Formula & Symmetry & System & Functional & Remark & Result \\
\hline
CH$_3$NHCH$_2$CH$_2$N(CH$_3$)CH$_3$(ads) → CH$_3$N(CH$_3$)CH$_2$CH$_2$NCH$_3$(ads) + H(ads) on Al-terminated NiAl(100) & - & - & rev-vdW-DF2 & - & d$_{TS}$(N-H), breaking bond 1.50 Å; rigid-slab imaginary frequency at the first-order saddle point, given as a positive number 1245 1/cm; net atomic Bader charges summed over the adsorbate in the transition state -1.09 e; ZPE correction to the forward barrier -0.24 eV \\
aqueous cleavage of the Si-O bond of SiF-O at a corner of the cube Si8O12, whose other corners bear H (a cluster model of SiO2) by F⁻ & - & explicit solvation by 3 further H2O, 1 mol dm⁻³ etchant, by an associative mechanism & PBE0-D3(BJ)/SMD//B3LYP-D4 & this method missed its lab check & Gibbs free energy barrier at 25 °C (largest rise from the reactants or any preceding minimum) 71.4 kJ mol⁻¹; log10 of the per-bond transition state theory rate in s⁻¹ at 25 °C in 1 M etchant 0.3 \\
amorphous In-Ga oxide (In:Ga = 1:2) & - & Ga atom (with a share of the trapped electrons; neighbours O at 1.91, 1.98, 2.08 and 2.10 Å; nearest metal In at 2.75 Å; 1.63 Å from the defect) at an O vacancy holding one H (charge -1; as H on metal; the missing O was bonded to 1 In and 2 Ga; nearest metals Ga at 1.6 Å, In at 1.7 Å, Ga at 2.1 Å, Ga at 3.2 Å and Ga at 3.8 Å) & DFT-r2SCAN & such values missed their lab check; a learned potential made the glass; metals trap two of the electrons, and in HSE06 such forms are almost never as stable as charge +1; the sign means little, as η is near 1 & gallium-71 quadrupolar coupling C_Q -12.8 MHz; quadrupolar asymmetry parameter η$_Q$ 0.92 \\
C replacing Si at the coincidence heterointerface of the tetragonal polymorph of MoSi$_2$, (110) face, and the Ta-terminated (0001) face of WC-prototype TaN & - & one impurity atom per 0.71 nm², near-coincidence match of 4:9 surface cells, in-plane rotation 0.1°, misfit accommodated by straining TaN 2.8% and 2.5% & DFT-PBEsol & the same calculation in r2SCAN missed its lab check; an idealized interface, with no sites tried inside the TaN; the conductor would break within itself first & free-surface minus interface segregation energy per solute atom (Rice-Wang, negative = embrittling), with the solute on the TaN fracture surface -0.37 eV \\
zinc blende GaAs & F$\bar{4}$3m & Rh interstitial, total magnetization (μB): 2 for q = +1, 1 for q = 0 & DFT-r2SCAN & such values missed their lab check & lattice relaxation energy in charge state +1, starting from the relaxed structure of charge state 0 0.22 eV; HR factor, q = +1, starting at the q = 0 geometry 20; effective phonon energy at charge +1, +1/0 configuration coordinate 10 meV; lattice relaxation energy in charge state 0, starting from the relaxed structure of charge state +1 0.13 eV; HR factor, q = 0, starting at the q = +1 geometry 13; effective phonon energy at charge 0, +1/0 configuration coordinate 9 meV \\
monoclinic HfO$_2$ & - & Sn atom occupying a Hf lattice site paired with a Li interstitial, ground-state configuration in each charge state & DFT-HSE06 & not checked against measurements & E$_f$(strained) − E$_f$(unstrained) for q = -1 at E$_F$ = E$_{VBM}$, hydrostatic ΔV/V$_0$ = -1.5% 331 meV; E$_f$(strained) − E$_f$(unstrained) for q = -1 at E$_F$ = E$_{VBM}$, hydrostatic ΔV/V$_0$ = +1.5% -319 meV; formation energy at -2% (001) biaxial strain relative to the unstrained crystal, charge state -1, Fermi level at the valence band maximum 561 meV; formation energy at +2% (001) biaxial strain relative to the unstrained crystal, charge state -1, Fermi level at the valence band maximum -575 meV; ΔE$_f$ (q = -1, E$_F$ = E$_{VBM}$) at -1% strain under uniaxial stress along [100] 122 meV; ΔE$_f$ (q = -1, E$_F$ = E$_{VBM}$) at +1% strain under uniaxial stress along [100] -126 meV \\
In-Ga-O in the amorphous phase (In:Ga at. ratio 2:1) & - & metal with a share of the trapped electrons at an O vacancy holding one H (charge -1; with two electrons trapped on metals) & r²SCAN ΔSCF & not checked against measurements; a learned potential made the glass; most sites may ionize in a larger cell; some sites aren't minima in HSE06; some sites include a lasting rearrangement of the glass; most sites are probably less stable than at charge +1 & Ga 2p binding energy shift scatter (1σ, 16 sites where the selected atom is Ga) 0.16 eV; In 3d binding energy shift scatter (1σ, 26 sites where the selected atom is In) 0.20 eV \\
unsupported 6-cation-layer ZrO$_2$ (101) slab cleaved from the tetragonal P42/nmc phase & - & indexed on a 3.6 × 3.6 × 5.2 Å cell, bare, doped with 1 Y for Zr and 1 interstitial H per 45 Å² cell, dopants in the middle layers & one-shot HSE06 on r²SCAN+rVV10 orbitals and geometries & not checked against measurements; the doped film is only metastable & Y solution energy with bixbyite Y$_2$O$_3$ and H$_2$O as sources and monoclinic ZrO$_2$ as sink 0.253 eV per Y \\
Al$_2$SiO$_5$/GaN(0001) & - & Al atom (bonded to 4 O at 1.73 to 1.84 Å and 1 F at 2.10 Å; bonded to the added F; 2.8 Å into the amorphous Al2SiO5 from the interface at the Ga face (0001) of GaN) at a Ga dangling bond (backed by three N) with added F (charge 0; 0.2 Å into the GaN from the interface at the Ga face (0001) of GaN) in a stack & PBEsol ΔSCF on HSE06 geometries & atoms' shifts narrowly missed their lab check; one small model of the interface; the frozen core made Al's shifts 12% off in test molecules & Al 2p XPS peak shift toward higher binding energy from the average position inside the amorphous Al$_2$SiO$_5$ before the defect is introduced -1.05 eV; initial-state Al 2p CLS vs. the mean line of the defect-free a-Al$_2$SiO$_5$ interior -1.09 eV; Al 2p binding energy shift arising from final-state effects, relative to the average line inside the amorphous Al$_2$SiO$_5$ in the absence of the defect 0.04 eV \\
Ru(hfac)2(CO)2 adsorbed on Ru(0001) precovered with 13.2 Al per nm² & - & 1.59 nm² cell, hfac: hexafluoroacetylacetonate & optB88-vdW//rev-vdW-DF2 & the same calculation in rev-vdW-DF2 missed its lab check on clean surfaces; the surface itself rearranges; an adsorbed state may be short-lived; the search may have missed a lower arrangement of the layer & E$_{ads}$ (negative if bound) -3.01 eV \\
hafnon (HfSiO$_4$) & - & interstitial Ru diffusion, path: the lowest for long-range travel along one line, charge +1 & DFT-r2SCAN & a change of spin could lower the barrier; not checked against measurements & diffusion energy barrier 1.36 eV; migration volume ΔV$_m$ = ∂E$_m$/∂P 2.1 Å3 \\
β-Si$_3$N$_4$(0001) functionalized with 6.0 NH$_2$ and 6.0 NH per square nanometer & - & reaction N-H* + SiHMe3 → N-SiMe3* + H2 (first ligand exchange), simulation cell of area 1.50 nm² & HSE06-D3(BJ)//r²SCAN+rVV10 with a CCSD(T) cluster correction & r2SCAN+rVV10 missed its lab check on barriers & ΔE‡ relative to the adsorbed reactants 1.93 eV; relative energy of the TS (separated reactants = 0) 1.53 eV; activation barrier for the reverse reaction, starting from the adsorbed products 2.44 eV; overall barrier E$_b$ (biggest climb from any state to a downstream state, up to and including desorption) 1.93 eV \\
MgZnSe2 & P-4m2 & interstitial Ag, an ordered alloy & r²SCAN+rVV10 with HSE06 band edges & a lower state may be missing; less sure for a partly filled d or f shell; the host's gap may be too narrow & (+1/-1) defect level above the top of the valence band 2.82 eV; (+1/-1) defect level below the bottom of the conduction band 0.12 eV \\
low-cristobalite SiO$_2$(101) (single-silanol coverage: 4.9 nm⁻²) & - & band of the rock of CH3 bonded to Hf (the higher in wavenumber of 2 such; one mode per cell) at the reacting site after the step O-H* + HfCp2Me2 → O-Hf(C5H5)2Me* + CH4, simulation cell of 1.6 nm² & r²SCAN+rVV10 & the product may have lower forms & relative contribution of the named vibration to the band 80 % \\
O vacancy near the interface of SiO$_2$ on the ±c polar faces of 4H-SiC & - & 5.6 Å into the amorphous SiO2 from interface 2, the C face, (000-1), of 4H-SiC against SiO2, total charge 0, reaction: Si-Si + H2O → Si-OH + H-Si & DFT-r2SCAN & one path at one site in one model; an end point may not be fully relaxed; not checked against measurements & barrier for the forward reaction 1.89 eV; reverse barrier 3.18 eV; reaction energy (negative = exothermic) -1.29 eV \\
diffusion of the Al self-interstitial along the (01-12) twin boundary in corundum Al2O3 & - & charge state +3 & DD-PBE0 & the same calculation in r2SCAN missed its lab check; no finite-size charge correction & [2$\bar{1}$$\bar{1}$0] migration barrier 2.85 eV; [01$\bar{1}$$\bar{1}$] migration barrier 2.27 eV; minimum migration barrier over directions, relative to the bulk value 0.83 eV \\
amorphous InGaZnO_x (In/Ga/Zn molar ratio 3/1/1) & - & In atom (bonded to 5 O; to 6 O without the defect; 2.23 Å from the defect) at an O vacancy (charge +2; the missing O was bonded to 3 In and 1 Zn; nearest metals In at 2.2 Å, In at 2.4 Å, Zn at 2.7 Å, In at 2.7 Å and Zn at 2.9 Å) & DFT-r2SCAN & such values missed their lab check, which had only other elements; a learned potential made the glass & quadrupole coupling constant C_Q of ¹¹⁵In 214 MHz; quadrupolar asymmetry parameter η$_Q$ 0.35 \\
SiH2(NHtBu)2 adsorbed on Si(111), with one Cl on each top Si atom & - & molecularly adsorbed at 0.65 per nm² & HSE06-D3//r²SCAN+rVV10 & not checked against measurements & adsorption energy E$_{ads}$ (negative = exothermic) -0.57 eV \\
HF$_2$⁻ attack on a Si(OH)$_2$F-OSiH$_3$ cluster representing SiO$_2$ with Si–O bond rupture in aqueous medium & - & 1 M etchant, no further explicit water, associative path & LC-ωPBE-D3(BJ)/SMD//B3LYP-D4 & this method missed its lab check; with so few waters the separated reactants lie too high, so the etchant seems too reactive & Gibbs energy change ΔG for forming the prereaction complex from the separated reactants at 25 °C -5.5 kJ mol⁻¹; relative Gibbs energy of TS1 (Si-F formation, 25 °C, separated reactants taken as zero) 15.9 kJ mol⁻¹; Gibbs free energy of the intermediate (adduct) relative to the separated reactants at 25 °C -1.2 kJ mol⁻¹; Gibbs free energy of TS2 (Si–O bond cleavage with H transfer) relative to the separated reactants at 25 °C 33.2 kJ mol⁻¹; ΔG(separated reactants → product complex) at 25 °C -14.4 kJ mol⁻¹ \\
polar orthorhombic (Pca21) ZrO$_2$ with N on 1.56% of the anion sites and Cl on 1.56% of the anion sites & - & uniform P → −P switching, O through the cation planes via Pbcm, unstressed Zr$_{32}$O$_{62}$NCl cell & DFT-r2SCAN & not checked against measurements & switching barrier E$_b$ 128.9 meV per formula unit; E$_{reversed}$ − E$_{initial}$ (dopants fixed in place) 4.4 meV per formula unit; spontaneous polarization P$_s$ (half the switched charge along c) 65.7 μC/cm2 \\
amorphous InGaZnO4 (cooled at 3 K/ps) & - & O atom (neighbours Ga at 1.83 Å (which has 4 O), Zn at 1.98 Å (4 O), Zn at 2.04 Å (5 O), In at 2.63 Å (6 O)), defect-free, quenched sample 8, 1 eV broadening, energy scale calibrated to ZnO's measured peak & LAK with a full core hole on r²SCAN geometries & not checked against measurements; a learned potential made the glass & maximum cross-section σ$_{max}$ of the 1st of 3 O K-edge absorption peaks 1.09 Mb; X-ray absorption cross-section σ at the 2nd of 3 O K-edge peaks 0.97 Mb; O K-edge NEXAFS cross section at the 3rd of 3 maxima 0.37 Mb \\
MeOH adsorbed on InP(100)-(2×2), ending in P dimers with one H each & - & coverage 0.72 per nm², intact & RPBE-D3//r²SCAN+rVV10 & not checked against measurements & adsorption energy E$_{ads}$ (negative = exothermic) -0.41 eV \\
amorphous In-Ga oxide (In:Ga = 1:1) & - & O atom (bonded to 2 In and 2 Ga; 2.89 Å from the defect) at an O vacancy with one H 2.1 Å away (charge -1; as H on metal; the missing O was bonded to 3 Ga; the metals nearest to the vacant site are Ga at 1.7 Å, In at 1.7 Å, Ga at 2.7 Å, Ga at 3.3 Å and Ga at 3.4 Å) & LAK on r²SCAN geometries & such values missed their lab check; a learned potential made the glass; metals trap two of the electrons, and in HSE06 such forms are almost never as stable as charge +1; includes a lasting rearrangement of the glass & ¹⁷O quadrupole coupling C_Q (eQV_zz/h) 2.99 MHz \\
amorphous In-Ga-Zn oxide (In:Ga:Zn = 2:1:3) & - & In atom (bonded to 5 O and 1 H; to 6 O without the defect; 2.23 Å from the defect) at an O vacancy holding one H (charge +1; as H on metal; the missing O was bonded to 1 In, 1 Ga and 2 Zn; nearest metals Zn at 1.8 Å, Zn at 1.9 Å, In at 2.2 Å, Ga at 2.3 Å and Zn at 3.4 Å) & DFT-r2SCAN & not checked against measurements; a learned potential made the glass; without the cell's charged background, about 0.2 eV higher per unit of positive charge; with the core hole its sign may differ & initial-state In 1s core-level binding energy shift relative to the In average in the defect-free film -0.20 eV; ΔE$_B$(In 1s, initial state) with respect to the same site in the defect-free cell 0.56 eV \\